Calculated properties

DFT (r2SCAN) predicts that YV2Al4 (space group I4/mmm) has a net magnetization of 0.00 μB/atom.
DFT (r2SCAN) gives Ti4RhIr2 (space group R-3m) a wavelength at the reflectance minimum of 520 nm and a R at the reflectance dip of 47 %.
DFT (r2SCAN) predicts that Mn4ZnSiC2 (space group P-6m2) has a NN Mn–C separation of 1.96 angstrom, a NN Mn–Si separation of 2.52 angstrom and a NN Mn–Zn separation of 2.69 angstrom.
r2SCAN+rVV10 gives Y4As3Te (space group P6_3/mmc) a density of electronic states at ε_F of 0.22 per eV per atom.
DFT (r2SCAN) predicts that Ta4ZnSi (space group I422) has a shear modulus G of 139 GPa, an elastic modulus of 343 GPa, a Poisson's ratio (μ) of 0.23, a density of 13.9 g/cc, a bulk modulus B of 215 GPa and a universal anisotropy index A^U of 0.18.
DFT (r2SCAN) gives Ti6PdIn (space group Pm-3) a nearest-neighbour Ti–Ti distance of 2.47 angstrom, a NN Ti–Pd separation of 2.85 angstrom and a NN Ti–In separation of 2.90 angstrom.
r2SCAN+U predicts that Li4Ni3Ti3Sn2O16 (space group P1) has a volume of 10.3 A^3/atom.
DFT (r2SCAN) gives Rh2Cu2Zn3 (space group R-3m) a lightness (L*) of 80, a CIE 1976 a* coordinate of -1, a colour coordinate b* of 4 and a chroma C* of 4.